DFT results

Compound; Symmetry; Case; Theory; Remark; Result
monoclinic InGaZnO₄ (IGZO); P2/m; gallium–oxygen divacancy, ordered cation arrangement, at the O site with 2 Ga and 2 Zn nearest neighbours, mean distance 2.03 Å, net magnetization 1 μB in charge state +2 and 2 μB in charge state +1, metastable structure in charge state +1; HSE06 hybrid DFT; "one charge is never the lowest (negative U); one charge would lose its carrier to a band; from an extrapolated curve; such barriers missed their lab check, and real ones can be far lower"; "classical capture barrier from the configuration-coordinate curves (electron capture at charge +2) 0.30 eV; Marcus capture barrier (electron capture at charge +2) 0.32 eV; Marcus capture barrier (hole capture at charge +1) 0.65 eV"
amorphous InZnO_x (In/Zn = 1/5); -; "Zn atom (bonded to 5 O; 2.77 Å from the defect) at interstitial H (charge -1; as H on metal; nearest metals Zn at 1.7 Å, Zn at 1.9 Å, In at 2.5 Å, Zn at 2.6 Å and Zn at 2.7 Å)"; LAK on r2SCAN geometries; "such values missed their lab check; a learned potential made the glass; usually not the lowest form at this charge"; quadrupole coupling C_Q of ⁶⁷Zn 10.2 MHz
decomposition step of surface-bound cyclic C(CH₂CH₃)CH₂CH₂CH₂CH to cyclic C(CH₂CH₃)CH₂CH₂CHCH plus adsorbed H on Ru(101̄1); -; -; rev-vdW-DF2; not checked against measurements; reaction energy (each species adsorbed separately) -0.67 eV
the reaction CH3C(CH2)CH3* → CH3C(CH2)CH2* + H* on Mo(321); -; -; optB88-vdW//rev-vdW-DF2; not checked against measurements; reaction energy (each species adsorbed separately) -0.86 eV
α-cristobalite SiO2(101) with 4.9 single silanols per nm²; -; "reaction O-H* + Ru(EtCp)(dmpd) → O-Ru(EtCp)* + Hdmpd (first ligand exchange; dmpd = 2,4-dimethylpentadienyl), 1.63 nm² cell"; ωB97M-V//r2SCAN+rVV10; r2SCAN+rVV10 missed its lab check on barriers; "activation barrier (from the adsorbed state) 1.13 eV; transition-state energy (relative to the separated reactants) 0.08 eV; reverse barrier (from the adsorbed products) 0.62 eV; overall barrier (largest rise from any state to a later one, desorption included) 2.44 eV"
Zr(NMe2)4 adsorbed on hydroxylated monoclinic HfO2(-111), with 2.3 terminal OH and 2.3 bridging OH per nm²; -; coverage 0.76 per nm², intact; RPBE-D3//r2SCAN+rVV10; "not checked against measurements; at best metastable, as a reacted form is lower in r2SCAN+rVV10"; adsorption energy (negative if bound) -2.45 eV
NH3 adsorbed on Rh(111) precovered with 1.3 (Cp) per nm²; -; 1.57 nm² cell; r2SCAN+rVV10//rev-vdW-DF2; "the same calculation in rev-vdW-DF2 missed its lab check on clean surfaces; the slab's lower magnetic state isn't used"; adsorption energy (negative if bound) -1.09 eV
tetragonal barium titanate; -; Zn incorporated on the Ba sublattice; r2SCAN meta-GGA; "the perfect host is probably unstable at 0 K; this charge state isn't settled"; "distance from the Zn atom to its nearest neighbour, O (charge +4) 1.99 Å; displacement of the Zn atom from the lattice site (charge +4) 1.09 Å"
Si (silicon); -; substitutional Sb atom, net charge +1 e; r2SCAN meta-GGA; -; on-site force constant of Sb (in any direction) 12.9 eV/Å²
bare α-Al₂O₃ (0001) substrate; -; O atom (bonded to C, and to Al of the surface) of intact adsorbed acetic acid, adsorbate coverage of 0.73 per nm²; r2SCAN+rVV10; at best metastable, as a reacted form is lower; "bond length O-C 1.24 Å; bond length O-Al (to the surface) 1.87 Å; height above the adsorbate-free surface's top heavy atom 2.2 Å"
freestanding (101)-oriented ZrO₂ thin film 8 cation layers thick, cut from the ferroelectric orthorhombic Pca2_1 phase; -; polarized along c, with OH⁻ and H⁺ bound to the positive and negative surfaces respectively, each at a coverage of 1 per 37 Å²; r2SCAN+rVV10; not checked against measurements; "mean bond length in cation layer 7 (counted from the polarization's positive face) 2.141 Å; mean bond length in cation layer 8 (counted from the polarization's positive face) 2.078 Å"
gas-phase reaction Ru(chd)(CO)2 + HOSiH2OSiH2OH → RuH(OSiH2OSiH2OH)(chd)(CO)2; -; "second reactant: a molecular model of a pair of neighbouring silanols; surface modeled: silica; chd: 1,3-cyclohexadiene"; ωB97M-V//ωB97X-D3(BJ); "not checked against measurements; a proton relay through the neighboring OH wasn't searched, and can be far lower"; activation enthalpy at 298 K (from separated reactants, singlet path) 61.4 kJ/mol
TaN(001)/a-HfO₂/TaN(001) MIM structure with 4.8 added oxygen atoms per nm²; -; "O atom (bonded to 3 Hf at 2.00 to 2.13 Å; 2.4 Å from the defect's centre; 4.1 Å into the amorphous HfO2 from the electrode's outer plane) at interstitial O (2.2 Å into the amorphous HfO2 from the electrode's outer plane) in a stack"; PBEsol ΔSCF on r2SCAN geometries; "atoms' shifts narrowly missed their lab check; one small model of the interface; the stack has a lower, rebuilt form; the oxide's binding energies are probably too high"; core-level O 1s binding energy (from the Fermi level, calibrated to one measured line) 531.24 eV
a-InGaZnO (In:Ga:Zn = 1:3:2); -; O atom (bonded to 1 In, 1 Ga and 1 Zn at 1.83 to 2.09 Å), quenched, defect-free, sample ID 3; LAK on r2SCAN geometries; "such values missed their lab check; a learned potential made the glass"; quadrupole coupling C_Q of ¹⁷O 4.83 MHz
the reaction Al(CH3)(Cp)* → Al(CH3)* + (Cp)* on Al-terminated γ-TiAl(110); -; -; RPBE//rev-vdW-DF2; -; activation barrier from the adsorbed reactant 0.28 eV
B1 niobium carbide; -; r2SCAN-optimized geometry; r2SCAN + Boltzmann transport with a constant relaxation time; this method missed its lab check on Hall coefficients for a constant mean free path; ordinary weak-field Hall coefficient at 295 K (negative if electron-like) -0.925 ×10⁻¹⁰ m³/C
cyclo[CH(SiH)CHCHCHCH] adsorbed on Si-terminated tetragonal MoSi2(112); -; -; rev-vdW-DF2; the surface itself rearranges; "net Bader charge on the adsorbate -2.19 e; work function change on adsorption (one adsorbate per 1.24 nm²) -0.32 eV; highest harmonic wavenumber of the adsorbate 2966 cm-1"
bare W(110); -; reaction EtI → C2H5* + I* (EtI = iodoethane), 1.13 nm² cell; r2SCAN+rVV10; -; "C-I distance at the transition state (a bond that the reaction breaks) 2.63 Å; lower bound on the transition state's imaginary frequency 185 cm-1; zero-point correction to the transition-state energy (relative to the separated reactants) -0.08 eV"
vacancy-compensated Sm-doped Pca2₁ Hf₀.₅Zr₀.₅O₂, Sm on 6.25% of cation sites and vacancies on 1.56% of O sites; -; cell relaxed to zero stress, single Hf₁₅Zr₁₅Sm₂O₆₃ SQS, all units switched together via the tetragonal structure; HSE06 on r2SCAN+rVV10 geometries; "not checked against measurements; the tetragonal structure is distorted"; switching barrier 50.1 meV per formula unit
amorphous In-Ga-Zn oxide (In:Ga:Zn = 5:1:3); -; "O atom (bonded to 1 In, 1 Ga and 2 Zn; 2.78 Å from the defect) at an O vacancy (charge 0; the missing O was bonded to 2 In, 1 Ga and 1 Zn; nearest metals Ga at 1.7 Å, Zn at 1.7 Å, In at 2.5 Å, In at 3.0 Å and Ga at 3.5 Å)"; r2SCAN meta-GGA; "not checked against measurements; a learned potential made the glass; with the core hole its sign may differ"; "initial-state O 1s binding-energy shift (relative to its element's mean in the defect-free film) -0.39 eV; initial-state O 1s binding-energy shift (relative to the same atom without the defect) -0.17 eV"